Relaxed structures from a DFT study of interstitial O near the interface of amorphous Al2O3 on amorphous SiO2

They can include metastable forms and reference structures, such as a clean host or a free molecule. Learned potentials proposed many of the starting structures, and made any amorphous part.

A periodic cell (Al52O149Si35), relaxed in r2SCAN:
236
Lattice="11 0 0 0 11 0 0 0 24.3453" pbc="T T T"
Al 2.377 8.451 0.035
Al 5.347 1.023 0.102
Al 2.476 2.919 0.128
O 2.866 6.368 0.2
Si 7.12 7.454 0.238
O 1.013 1.965 0.338
O 4.177 8.757 0.299
Si 8.89 5.2 0.419
O 4.06 2.175 0.48
Al 5.98 4.844 0.574
O 2.36 10.335 0.587
Al 0.841 0.232 0.756
Al 10.492 2.833 0.833
O 7.636 4.381 1.121
O 9.424 1.555 1.172
O 6.06 6.572 1.164
Al 9.848 7.796 1.228
O 8.088 8.348 1.234
Al 3.819 10.041 1.591
O 5.131 0.211 1.708
O 9.515 6.082 1.663
O 1.873 8.039 1.691
O 2.618 3.696 1.756
Al 2.371 6.353 1.928
O 5.419 4.126 2.06
Al 4.159 2.957 2.158
O 10.9 3.552 2.398
O 0.604 10.884 2.507
Al 8.492 1.286 2.564
O 10.514 8.551 2.605
Al 7.402 9.113 2.823
O 7.481 10.855 2.776
O 1.173 5.554 2.922
Al 5.423 6.798 2.907
O 5.789 8.486 2.936
Al 1.25 9.216 2.878
Al 7.117 4.128 2.986
Al 10.307 5.165 2.982
O 7.068 2.292 3.086
Al 5.912 0.877 3.245
Al 1.504 3.698 3.182
O 3.676 6.456 3.177
O 3.062 9.897 3.168
O 4.402 2.002 3.614
O 8.744 4.403 3.676
Al 0.304 0.894 3.921
O 1.644 2.01 3.888
O 6.352 5.628 3.915
O 9.581 1.368 3.965
O 8.374 8.389 4.075
O 10.168 6.273 4.329
Al 10.19 8.002 4.328
O 2.748 4.086 4.423
O 0.975 8.558 4.511
Al 3.855 10.29 4.679
O 5.537 10.844 4.666
Al 3.022 5.768 4.773
Al 3.142 2.348 4.976
Al 9.122 5.192 5.338
Al 9.393 2.371 5.414
O 10.86 3.312 5.409
O 0.232 10.905 5.447
O 2.981 0.538 5.591
O 3.55 8.803 5.605
O 4.397 5.717 5.815
Al 6.212 5.944 5.75
Al 7.875 8.22 5.787
O 8.358 3.652 6.049
O 7.994 6.393 6.002
Al 1.864 8.33 5.967
O 1.982 6.59 6.12
O 6.093 7.735 6.142
O 7.961 10.043 6.096
Al 6.49 0.035 6.214
O 9.828 8.353 6.174
Al 9.682 10.425 6.436
Al 1.583 0.153 6.578
O 6.541 1.674 6.598
O 9.475 1.231 6.741
O 3.517 2.965 6.67
O 10.287 5.476 6.723
Al 4.715 8.518 6.884
Al 10.976 3.925 7.02
O 6.09 4.602 7.016
Al 7.099 3.172 7.149
O 5.584 9.995 7.246
Al 4.327 4.551 7.258
O 1.672 9.515 7.341
Al 9.802 6.912 7.604
O 1.255 1.457 7.693
O 1.544 4.235 7.674
Al 1.828 5.948 7.841
Al 2.511 2.804 8.239
O 10.112 10.475 8.18
Al 10.496 1.31 8.33
O 3.534 5.874 8.329
O 10.121 3.108 8.368
O 0.447 6.973 8.45
O 8.745 8.119 8.508
O 3.976 8.745 8.514
O 8.703 5.694 8.745
O 7.351 3.294 8.951
O 4.24 3.608 8.961
Al 2.408 9.382 9.005
Al 5.692 9.609 8.987
Al 8.921 9.71 9.222
Al 8.973 4.046 9.335
O 7.306 10.39 9.311
Al 7.73 6.997 9.402
O 6.203 7.914 9.608
O 5.035 0.119 9.696
Al 5.817 3.643 9.824
O 1.909 2.728 9.925
O 2.406 10.859 9.951
Al 3.697 5.327 10.12
O 10.814 1.03 10.171
O 1.731 5.453 10.158
Al 0.656 6.881 10.231
O 1.871 8.211 10.302
O 5.598 5.283 10.384
Al 6.649 0.645 10.501
Al 1.563 1.239 10.802
O 9.5 9.863 10.836
O 8.275 1.223 10.922
O 9.78 4.155 10.882
O 5.896 2.396 11.091
O 7.761 6.739 11.134
O 3.978 6.863 11.104
Al 4.007 10.828 11.091
Si 9.634 0.412 11.204
Al 5.834 6.958 11.203
O 10.3 7.251 11.185
Al 1.492 3.958 11.263
Si 2.913 7.979 11.613
O 3.306 4.144 11.665
O 3.671 9.322 11.862
O 5.784 10.914 11.924
O 3.064 0.982 12.045
Si 9.033 7.063 12.148
O 0.922 2.372 12.177
O 7.576 3.969 12.206
Si 9.156 4.28 12.374
Si 6.425 2.945 12.585
O 0.9 4.955 12.607
O 10.177 0.618 12.715
O 1.989 7.376 12.774
O 5.977 7.742 12.77
O 9.244 5.737 13.045
O 8.549 8.217 13.168
Si 10.773 2.014 13.303
O 5.301 3.851 13.316
Si 3.697 4.013 13.26
O 9.702 3.186 13.395
Si 6.068 0.229 13.488
O 6.841 1.672 13.498
Si 1.654 5.976 13.567
Si 3.214 1.095 13.681
Si 7.038 8.388 13.787
O 3.094 2.681 13.988
O 3.091 5.306 14.025
O 6.864 9.988 14.086
O 4.625 0.486 14.168
O 2.089 0.19 14.398
O 0.17 1.785 14.842
O 0.739 6.384 14.813
O 6.934 7.687 15.249
Si 1.036 0.628 15.552
O 0.136 10.418 16.084
Si 0.05 6.507 16.246
O 9.856 5.443 16.5
O 10.427 7.982 16.461
O 1.86 1.238 16.779
Si 6.68 7.566 16.82
O 6.998 10.252 16.956
O 5.336 6.746 17.199
Si 10.693 9.369 17.233
O 1.159 6.221 17.375
O 7.833 6.723 17.542
O 6.471 9.033 17.594
O 8.462 1.388 17.667
O 1.519 3.624 17.722
Si 8.903 5.57 17.808
O 3.211 8.064 17.831
O 8.241 4.106 18.021
O 9.385 9.897 18.018
Si 1.805 2.098 18.122
Si 8.088 10.843 18.074
Si 1.777 5.095 18.334
Si 4.172 6.834 18.294
O 3.354 5.435 18.404
O 0.82 9.139 18.359
Si 8.122 2.644 18.668
O 3.233 1.976 18.879
Si 2.323 8.933 18.863
O 2.987 10.378 19.036
O 9.74 6.093 19.101
O 0.705 1.452 19.153
O 6.601 2.364 19.186
O 7.403 10.904 19.554
O 1.051 5.115 19.784
O 4.703 7.139 19.815
Si 3.396 0.69 19.858
O 9.115 2.523 19.952
Si 6.416 1.063 20.154
O 4.914 0.536 20.281
O 2.365 8.131 20.278
Si 10.662 5.71 20.38
Si 0.789 1.265 20.78
Si 3.673 7.517 21.022
O 2.351 0.907 21.108
Si 9.741 3.11 21.329
O 9.75 4.7 21.257
O 10.778 0.167 21.37
O 0.067 6.828 21.429
O 0.292 2.642 21.469
O 6.764 1.523 21.637
O 3.332 6.235 21.93
O 4.35 8.644 21.968
O 9.902 8.923 22.154
O 8.89 2.599 22.601
Si 0.048 7.878 22.635
Si 9.995 10.457 22.612
O 8.501 0.027 22.847
Si 7.769 1.464 22.884
O 1.544 8.429 22.895
O 2.475 4.091 23.247
Si 3.409 5.392 23.302
Si 5.055 9.184 23.289
O 5.146 10.76 23.307
O 6.46 8.394 23.492
O 4.946 4.942 23.587
O 8.018 6.282 23.872
O 10.765 10.485 24.017
O 10.57 7.367 24.095
O 6.875 1.771 24.192
O 10.021 4.238 24.244

A periodic cell (Al52O149Si35, charge +1, net moment 1 μB), relaxed in r2SCAN:
236
Lattice="11 0 0 0 11 0 0 0 24.3453" pbc="T T T"
Al 2.374 8.454 0.034
Al 5.337 1.022 0.107
Al 2.469 2.922 0.128
O 2.866 6.364 0.197
Si 7.115 7.458 0.238
O 1.006 1.967 0.337
O 4.175 8.758 0.293
Si 8.884 5.205 0.418
O 4.052 2.178 0.481
Al 5.974 4.848 0.57
O 2.358 10.332 0.586
Al 0.841 0.232 0.754
Al 10.485 2.834 0.829
O 7.63 4.385 1.12
O 9.415 1.556 1.168
O 6.053 6.576 1.161
Al 9.841 7.804 1.228
O 8.082 8.352 1.235
Al 3.818 10.036 1.595
O 5.126 0.211 1.71
O 9.512 6.088 1.659
O 1.87 8.036 1.688
O 2.606 3.698 1.759
Al 2.368 6.349 1.925
O 5.41 4.129 2.056
Al 4.149 2.96 2.159
O 10.887 3.553 2.398
O 0.602 10.882 2.503
Al 8.488 1.287 2.564
O 10.511 8.552 2.606
Al 7.394 9.116 2.825
O 7.476 10.859 2.779
O 1.159 5.554 2.917
Al 5.415 6.801 2.905
O 5.78 8.49 2.934
Al 1.252 9.213 2.878
Al 7.098 4.131 2.979
Al 10.311 5.172 2.969
O 7.068 2.299 3.089
Al 5.907 0.881 3.247
Al 1.494 3.695 3.187
O 3.669 6.452 3.177
O 3.057 9.894 3.17
O 4.396 2.006 3.613
O 8.734 4.433 3.668
Al 0.3 0.883 3.92
O 1.63 2.012 3.898
O 6.348 5.628 3.912
O 9.58 1.372 3.964
O 8.37 8.387 4.074
O 10.157 6.275 4.328
Al 10.185 8.016 4.33
O 2.737 4.087 4.425
O 0.971 8.553 4.512
Al 3.853 10.289 4.681
O 5.534 10.846 4.666
Al 3.024 5.767 4.778
Al 3.14 2.348 4.98
Al 9.116 5.187 5.345
Al 9.391 2.358 5.422
O 10.843 3.33 5.402
O 0.228 10.901 5.448
O 2.978 0.539 5.589
O 3.55 8.802 5.607
O 4.399 5.712 5.814
Al 6.21 5.945 5.752
Al 7.87 8.22 5.789
O 8.356 3.647 6.039
O 7.991 6.392 5.997
Al 1.865 8.33 5.968
O 1.982 6.589 6.12
O 6.091 7.735 6.143
O 7.963 10.043 6.095
Al 6.491 0.034 6.211
O 9.827 8.35 6.175
Al 9.683 10.421 6.444
Al 1.581 0.154 6.578
O 6.552 1.674 6.59
O 9.48 1.229 6.749
O 3.519 2.965 6.671
O 10.286 5.48 6.717
Al 4.715 8.521 6.887
Al 10.979 3.925 7.024
O 6.094 4.602 7.017
Al 7.099 3.172 7.151
O 5.586 9.997 7.245
Al 4.331 4.549 7.259
O 1.67 9.517 7.34
Al 9.811 6.923 7.604
O 1.253 1.462 7.691
O 1.546 4.237 7.67
Al 1.836 5.949 7.843
Al 2.513 2.805 8.24
O 10.116 10.474 8.187
Al 10.499 1.31 8.337
O 3.541 5.874 8.328
O 10.12 3.111 8.367
O 0.453 6.974 8.446
O 8.752 8.122 8.51
O 3.977 8.752 8.517
O 8.713 5.695 8.741
O 7.353 3.295 8.953
O 4.24 3.607 8.962
Al 2.407 9.387 9.004
Al 5.695 9.614 8.986
Al 8.924 9.711 9.23
Al 8.974 4.047 9.341
O 7.31 10.391 9.313
Al 7.734 6.997 9.394
O 6.205 7.912 9.595
O 5.041 0.127 9.694
Al 5.817 3.642 9.825
O 1.906 2.733 9.925
O 2.409 10.867 9.949
Al 3.698 5.328 10.118
O 10.816 1.033 10.177
O 1.733 5.457 10.155
Al 0.659 6.885 10.228
O 1.87 8.218 10.301
O 5.599 5.283 10.383
Al 6.654 0.649 10.498
Al 1.565 1.245 10.802
O 9.498 9.869 10.847
O 8.277 1.232 10.921
O 9.782 4.161 10.887
O 5.899 2.399 11.097
O 7.762 6.744 11.129
O 3.978 6.868 11.097
Al 4.005 10.833 11.082
Si 9.634 0.418 11.209
Al 5.83 6.96 11.182
O 10.303 7.257 11.182
Al 1.492 3.963 11.262
Si 2.916 7.987 11.607
O 3.306 4.147 11.667
O 3.675 9.329 11.858
O 5.796 10.909 11.922
O 3.073 0.99 12.042
Si 9.035 7.069 12.14
O 0.926 2.376 12.181
O 7.58 3.976 12.215
Si 9.16 4.29 12.379
Si 6.428 2.951 12.587
O 0.902 4.964 12.607
O 10.171 0.629 12.722
O 5.968 7.759 12.747
O 1.997 7.385 12.775
O 9.243 5.75 13.047
O 8.545 8.226 13.162
Si 10.773 2.024 13.304
O 5.304 3.853 13.322
Si 3.699 4.016 13.26
O 9.71 3.203 13.407
Si 6.068 0.237 13.481
O 6.845 1.676 13.502
Si 1.664 5.984 13.561
Si 3.218 1.101 13.675
Si 7.03 8.404 13.75
O 3.095 2.684 13.992
O 3.095 5.311 14.028
O 6.852 9.993 14.109
O 4.628 0.49 14.17
O 2.095 0.192 14.394
O 0.169 1.787 14.846
O 0.75 6.399 14.812
O 6.907 7.682 15.219
Si 1.042 0.631 15.542
O 0.138 10.415 16.075
Si 0.062 6.507 16.24
O 9.871 5.436 16.497
O 10.415 7.976 16.475
O 1.86 1.224 16.783
Si 6.665 7.441 16.756
O 7.116 10.08 16.992
O 5.295 6.74 17.177
Si 10.726 9.364 17.222
O 1.16 6.226 17.381
O 7.812 6.659 17.515
O 6.642 8.956 17.634
O 8.457 1.386 17.68
O 1.509 3.62 17.712
Si 8.932 5.547 17.809
O 3.221 8.07 17.827
O 8.258 4.092 18.02
O 9.42 9.904 18.036
Si 1.797 2.095 18.118
Si 8.162 10.87 18.157
Si 1.761 5.085 18.336
Si 4.147 6.821 18.305
O 3.34 5.424 18.415
O 0.835 9.14 18.357
Si 8.12 2.651 18.692
O 3.223 1.977 18.883
Si 2.336 8.934 18.87
O 3.006 10.376 19.037
O 0.694 1.453 19.149
O 9.729 6.106 19.101
O 6.595 2.362 19.184
O 7.374 10.898 19.562
O 1.028 5.101 19.779
O 4.71 7.136 19.806
Si 3.385 0.695 19.866
O 9.104 2.505 19.97
Si 6.399 1.083 20.178
O 4.905 0.546 20.291
O 2.374 8.121 20.274
Si 10.65 5.708 20.387
Si 0.777 1.271 20.778
Si 3.683 7.514 21.027
O 2.335 0.9 21.109
O 9.724 4.697 21.244
Si 9.738 3.108 21.346
O 10.749 0.182 21.355
O 0.064 6.821 21.433
O 0.292 2.652 21.466
O 6.771 1.541 21.646
O 3.34 6.23 21.925
O 4.362 8.649 21.956
O 9.911 8.927 22.136
O 8.897 2.589 22.618
Si 0.05 7.882 22.634
Si 9.989 10.458 22.607
O 8.489 0.017 22.843
Si 7.77 1.459 22.904
O 1.55 8.424 22.887
O 2.471 4.09 23.242
Si 3.408 5.388 23.301
Si 5.056 9.189 23.288
O 5.145 10.766 23.301
O 6.461 8.399 23.489
O 4.945 4.937 23.58
O 8.014 6.287 23.87
O 10.769 10.494 24.003
O 10.565 7.383 24.093
O 6.869 1.766 24.203
O 10.016 4.243 24.242

A periodic cell (Al52O149Si35, charge -1, net moment 1 μB), relaxed in r2SCAN:
236
Lattice="11 0 0 0 11 0 0 0 24.3453" pbc="T T T"
Al 5.287 1.006 0.047
Al 2.376 8.439 0.022
Al 2.449 2.925 0.106
O 2.838 6.368 0.162
Si 7.111 7.402 0.207
O 4.194 8.688 0.329
O 1.012 1.942 0.377
Si 8.882 5.144 0.383
O 3.995 2.129 0.479
Al 5.975 4.786 0.52
O 2.439 10.321 0.613
Al 0.937 0.213 0.826
Al 10.476 2.786 0.858
O 7.63 4.34 1.11
O 6.058 6.521 1.144
O 9.383 1.556 1.24
Al 9.853 7.766 1.197
O 8.079 8.302 1.209
O 9.517 6.037 1.622
Al 3.89 9.977 1.61
O 5.163 0.207 1.69
O 2.622 3.716 1.736
O 1.868 8.015 1.679
Al 2.369 6.324 1.899
O 5.419 4.07 2.02
Al 4.142 2.921 2.136
O 10.9 3.531 2.407
Al 8.496 1.249 2.633
O 10.521 8.504 2.595
O 0.649 10.85 2.561
Al 7.41 9.072 2.806
O 7.484 10.816 2.805
O 1.164 5.541 2.896
Al 5.423 6.764 2.873
O 5.786 8.46 2.905
Al 1.269 9.172 2.887
Al 7.116 4.096 2.958
Al 10.298 5.145 2.956
O 7.067 2.261 3.11
Al 5.91 0.853 3.247
Al 1.511 3.692 3.162
O 3.676 6.428 3.16
O 3.103 9.837 3.177
O 4.398 1.977 3.602
O 8.738 4.38 3.669
O 1.664 1.994 3.853
O 6.345 5.598 3.892
Al 0.328 0.875 3.961
O 9.59 1.307 4.022
O 8.378 8.348 4.065
O 10.171 6.234 4.318
Al 10.201 7.963 4.317
O 2.742 4.07 4.416
O 0.993 8.516 4.52
Al 3.87 10.257 4.69
O 5.547 10.82 4.683
Al 3.047 5.743 4.769
Al 3.142 2.327 4.961
Al 9.123 5.15 5.326
Al 9.419 2.291 5.484
O 10.918 3.169 5.465
O 0.256 10.868 5.479
O 2.982 0.509 5.58
O 3.579 8.779 5.634
Al 6.22 5.915 5.735
O 4.417 5.672 5.814
Al 7.894 8.18 5.782
O 8.001 6.352 5.988
Al 1.89 8.295 5.98
O 8.405 3.605 6.068
O 2.014 6.555 6.126
O 6.11 7.713 6.144
O 7.985 9.997 6.105
Al 6.52 0.001 6.226
O 9.845 8.305 6.166
Al 9.71 10.366 6.465
Al 1.612 0.109 6.599
O 6.581 1.644 6.589
O 3.535 2.929 6.652
O 10.321 5.417 6.688
O 9.482 1.159 6.809
Al 4.752 8.509 6.915
Al 0.002 3.867 7.038
O 6.125 4.564 6.996
Al 7.128 3.139 7.163
Al 4.368 4.49 7.258
O 5.618 9.986 7.294
O 1.719 9.474 7.365
Al 9.846 6.844 7.599
O 1.306 1.4 7.726
O 1.569 4.18 7.689
Al 1.866 5.89 7.84
O 10.187 10.399 8.197
Al 2.557 2.755 8.25
O 3.565 5.789 8.339
Al 10.552 1.246 8.373
O 10.158 3.047 8.391
O 0.481 6.899 8.445
O 8.808 8.058 8.516
O 4.025 8.71 8.548
O 8.748 5.623 8.713
O 4.296 3.5 8.941
O 7.371 3.243 8.967
Al 2.457 9.349 9.038
Al 5.777 9.554 9.036
Al 8.993 9.645 9.243
O 7.389 10.355 9.305
Al 9.001 3.983 9.35
Al 7.788 6.926 9.388
O 6.259 7.836 9.564
O 5.1 0.05 9.791
O 1.981 2.676 9.943
Al 5.836 3.537 9.874
O 2.501 10.807 10.013
Al 3.712 5.272 10.14
O 10.921 0.953 10.191
O 1.754 5.395 10.18
Al 0.68 6.823 10.237
O 1.884 8.165 10.29
O 5.594 5.194 10.387
Al 6.796 0.577 10.581
Al 1.674 1.19 10.845
O 9.584 9.8 10.85
O 8.409 1.182 10.934
O 9.818 4.103 10.882
O 5.971 2.274 11.141
O 7.775 6.614 11.104
O 3.991 6.834 11.061
O 10.29 7.168 11.148
Si 9.748 0.34 11.232
Al 5.853 6.874 11.156
Al 4.076 10.713 11.228
Al 1.535 3.899 11.286
Si 2.905 7.907 11.623
O 3.351 4.113 11.679
O 5.871 10.582 11.734
O 3.583 9.255 11.991
O 3.201 0.942 12.138
Si 9.032 6.981 12.13
O 1.004 2.309 12.179
O 7.614 3.881 12.195
Si 9.19 4.206 12.376
Si 6.489 2.842 12.644
O 0.916 4.844 12.647
O 10.296 0.54 12.738
O 1.933 7.26 12.711
O 5.961 7.673 12.682
O 9.267 5.668 13.039
O 8.526 8.161 13.092
Si 10.858 1.96 13.311
O 5.352 3.782 13.318
Si 3.75 3.998 13.28
O 9.751 3.099 13.371
O 6.984 1.629 13.566
Si 1.64 5.905 13.588
Si 7 8.347 13.7
Si 3.382 1.102 13.779
O 6.826 9.961 13.862
O 3.147 2.688 14.025
O 3.116 5.295 14.022
O 4.798 0.587 14.312
O 2.279 0.218 14.538
Si 6.407 0.387 14.503
O 0.29 1.786 14.835
O 0.711 6.36 14.803
O 6.87 7.608 15.124
Si 1.133 0.645 15.601
O 6.927 0.485 15.993
O 0.281 10.364 15.976
Si 10.957 6.57 16.209
O 9.756 5.514 16.442
O 10.354 8.048 16.395
Si 6.697 7.799 16.733
O 1.763 1.297 16.914
O 5.228 7.195 17.148
O 6.893 9.312 17.108
Si 10.544 9.486 17.125
O 1.056 6.331 17.353
Si 7.63 10.86 17.423
O 7.694 6.778 17.49
O 9.165 10.16 17.522
O 8.34 1.472 17.667
O 1.532 3.754 17.746
Si 8.768 5.633 17.737
O 3.026 8.344 17.874
O 8.089 4.189 17.955
Si 1.744 2.231 18.209
Si 4.071 7.136 18.235
Si 1.745 5.254 18.311
O 3.301 5.692 18.311
O 0.575 9.303 18.399
Si 8.055 2.708 18.618
O 3.184 2.092 18.935
Si 2.082 9.108 18.949
O 6.773 10.932 18.87
O 9.649 6.144 19.018
O 0.665 1.67 19.306
O 2.733 10.535 19.323
O 6.599 2.503 19.36
O 9.174 2.747 19.817
O 1.014 5.284 19.767
O 4.584 7.342 19.784
Si 3.288 0.882 20.011
Si 6.318 1.013 19.953
Si 10.585 5.862 20.302
O 2.199 8.188 20.301
O 4.8 0.767 20.453
Si 0.721 1.447 20.924
Si 3.533 7.576 20.998
O 2.308 1.257 21.28
Si 9.57 3.303 21.264
O 9.732 4.887 21.266
O 10.921 7.061 21.295
O 7.093 0.874 21.358
O 10.922 0.177 21.51
O 0.033 2.704 21.668
O 3.268 6.238 21.876
O 4.215 8.636 22.024
O 8.434 2.918 22.347
O 9.795 9.055 22.3
Si 10.956 7.951 22.619
Si 7.697 1.518 22.689
Si 10.077 10.566 22.761
O 1.471 8.44 22.922
O 8.762 0.397 23.128
O 2.445 4.092 23.224
Si 3.375 5.399 23.251
Si 5.029 9.126 23.293
O 5.129 10.694 23.323
O 6.438 8.327 23.453
O 4.91 4.95 23.558
O 7.99 6.217 23.844
O 6.664 1.879 23.884
O 10.504 7.303 24.038
O 9.986 4.144 24.217
O 10.848 10.403 24.165

A periodic cell (Al52O149Si35, net moment 2 μB), relaxed in r2SCAN:
236
Lattice="11 0 0 0 11 0 0 0 24.3453" pbc="T T T"
Al 2.388 8.459 0.048
Al 5.33 1.03 0.07
Al 2.462 2.929 0.119
O 2.864 6.385 0.194
Si 7.111 7.461 0.226
O 1.001 1.967 0.336
O 4.187 8.766 0.304
Si 8.887 5.211 0.411
O 4.043 2.176 0.466
Al 5.974 4.848 0.556
O 2.373 10.345 0.594
Al 0.853 0.232 0.767
Al 10.477 2.838 0.828
O 7.631 4.388 1.106
O 9.39 1.575 1.164
O 6.055 6.576 1.154
Al 9.835 7.817 1.233
O 8.072 8.361 1.226
Al 3.832 10.047 1.597
O 5.141 0.226 1.689
O 2.611 3.7 1.75
O 9.506 6.096 1.657
O 1.873 8.044 1.697
Al 2.365 6.355 1.924
O 5.414 4.122 2.04
Al 4.152 2.954 2.145
O 10.891 3.553 2.394
O 0.606 10.886 2.514
Al 8.487 1.289 2.569
O 10.508 8.559 2.613
Al 7.392 9.115 2.823
O 7.476 10.857 2.78
O 1.164 5.555 2.909
Al 5.415 6.8 2.899
O 5.776 8.491 2.929
Al 1.249 9.217 2.886
Al 7.111 4.131 2.972
Al 10.299 5.17 2.971
O 7.061 2.295 3.078
Al 5.906 0.881 3.241
Al 1.497 3.7 3.174
O 3.67 6.453 3.174
O 3.065 9.9 3.169
O 4.395 2.003 3.604
O 8.736 4.407 3.665
Al 0.301 0.895 3.927
O 1.641 2.01 3.879
O 6.343 5.627 3.903
O 9.577 1.363 3.966
O 8.365 8.381 4.069
O 10.166 6.268 4.326
Al 10.186 7.998 4.329
O 2.737 4.086 4.419
O 0.975 8.55 4.514
Al 3.852 10.286 4.683
O 5.531 10.844 4.663
Al 3.019 5.765 4.773
Al 3.135 2.346 4.968
Al 9.116 5.184 5.33
Al 9.388 2.356 5.421
O 10.859 3.288 5.413
O 0.226 10.897 5.448
O 2.973 0.533 5.588
O 3.546 8.796 5.606
Al 6.207 5.937 5.742
O 4.395 5.709 5.811
Al 7.869 8.211 5.783
O 8.354 3.641 6.042
O 7.989 6.385 5.994
Al 1.861 8.318 5.971
O 1.981 6.58 6.127
O 6.088 7.728 6.137
O 7.953 10.033 6.095
Al 6.483 0.026 6.213
O 9.821 8.346 6.171
Al 9.675 10.412 6.437
Al 1.578 0.14 6.578
O 6.536 1.665 6.593
O 9.465 1.216 6.746
O 3.516 2.957 6.661
O 10.282 5.463 6.716
Al 4.711 8.508 6.883
Al 10.974 3.914 7.018
O 6.09 4.593 7.007
Al 7.093 3.163 7.144
O 5.575 9.988 7.249
Al 4.329 4.54 7.254
O 1.667 9.502 7.344
Al 9.797 6.896 7.603
O 1.252 1.442 7.692
O 1.542 4.219 7.67
Al 1.829 5.931 7.852
Al 2.511 2.788 8.23
O 10.108 10.459 8.179
Al 10.492 1.296 8.33
O 3.538 5.857 8.327
O 10.117 3.096 8.365
O 0.44 6.955 8.451
O 8.741 8.104 8.506
O 3.969 8.727 8.512
O 8.694 5.68 8.734
O 7.343 3.279 8.948
O 4.242 3.587 8.956
Al 2.401 9.359 9.011
Al 5.687 9.588 8.99
Al 8.92 9.692 9.223
Al 8.963 4.033 9.326
O 7.302 10.366 9.319
Al 7.723 6.981 9.396
O 6.192 7.89 9.599
O 5.032 0.084 9.723
Al 5.813 3.614 9.832
O 1.915 2.7 9.916
O 2.404 10.831 9.962
Al 3.698 5.306 10.116
O 1.732 5.431 10.138
O 10.812 1.013 10.168
Al 0.648 6.855 10.233
O 1.864 8.186 10.309
O 5.593 5.258 10.386
Al 6.648 0.609 10.523
Al 1.564 1.216 10.8
O 9.505 9.845 10.836
O 8.273 1.199 10.927
O 9.759 4.147 10.872
O 5.894 2.36 11.098
O 7.752 6.724 11.128
O 3.968 6.84 11.107
Al 4.002 10.792 11.114
Si 9.636 0.393 11.204
Al 1.498 3.93 11.243
Al 5.825 6.938 11.197
O 10.29 7.234 11.184
Si 2.899 7.95 11.625
O 3.307 4.116 11.656
O 3.653 9.293 11.887
O 5.798 10.864 11.951
O 3.061 0.952 12.059
Si 9.021 7.051 12.145
O 0.923 2.355 12.162
O 7.564 3.944 12.209
Si 9.143 4.267 12.366
Si 6.424 2.909 12.594
O 0.89 4.931 12.568
O 10.184 0.602 12.712
O 1.97 7.346 12.785
O 5.962 7.736 12.756
O 9.228 5.723 13.04
O 8.529 8.207 13.16
Si 10.774 2.006 13.291
O 5.295 3.813 13.319
Si 3.693 3.982 13.254
O 9.7 3.173 13.379
Si 6.068 0.195 13.517
O 6.845 1.636 13.506
Si 1.638 5.931 13.553
Si 3.208 1.071 13.697
Si 7.02 8.348 13.794
O 3.084 2.659 13.989
O 3.08 5.276 14.01
O 4.621 0.467 14.182
O 6.833 9.946 14.163
O 2.09 0.176 14.431
O 0.183 1.795 14.825
O 0.697 6.264 14.798
O 6.921 7.582 15.222
Si 1.005 0.624 15.556
O 0.095 10.401 16.032
Si 0.036 6.455 16.235
O 10.442 7.946 16.367
O 9.841 5.42 16.594
O 1.787 1.214 16.816
Si 6.675 7.558 16.807
O 7.32 0.567 17.023
O 5.277 6.839 17.173
Si 10.633 9.335 17.15
O 1.17 6.238 17.352
O 6.695 9.061 17.422
O 9.066 1.812 17.479
O 7.8 6.729 17.574
O 1.548 3.65 17.694
O 3.146 8.135 17.836
O 9.223 9.772 17.8
Si 8.914 5.65 17.911
Si 7.692 10.206 17.953
Si 1.798 2.125 18.125
O 8.239 4.254 18.328
Si 1.78 5.117 18.32
Si 4.128 6.911 18.283
O 0.719 9.167 18.339
O 3.346 5.492 18.412
Si 8.32 2.678 18.642
O 3.255 1.991 18.825
O 6.803 2.131 18.94
Si 2.223 8.97 18.873
O 9.785 6.291 19.133
O 2.873 10.415 19.108
O 0.737 1.55 19.227
O 7.327 10.65 19.468
Si 3.406 0.737 19.843
O 1.031 5.123 19.759
O 4.662 7.223 19.801
Si 6.488 0.942 20.014
O 9.169 2.461 20.012
O 4.946 0.541 20.157
O 2.292 8.137 20.274
Si 10.673 5.761 20.383
Si 0.852 1.357 20.846
Si 3.619 7.548 21.014
O 2.435 1.044 21.137
O 9.718 4.73 21.185
O 10.901 0.21 21.447
Si 9.753 3.147 21.353
O 6.86 1.453 21.473
O 0.112 6.797 21.498
O 0.307 2.706 21.559
O 3.315 6.248 21.913
O 4.306 8.664 21.968
O 9.955 8.956 22.121
O 8.849 2.665 22.599
Si 0.07 7.901 22.649
Si 10.046 10.48 22.624
O 8.553 0.066 22.82
Si 7.769 1.475 22.799
O 1.564 8.452 22.907
O 2.467 4.108 23.245
Si 3.4 5.409 23.289
Si 5.042 9.188 23.279
O 5.14 10.763 23.278
O 6.447 8.391 23.47
O 4.938 4.961 23.57
O 8.018 6.295 23.863
O 6.825 1.796 24.066
O 10.566 7.407 24.103
O 10.758 10.462 24.062
O 10.027 4.256 24.242
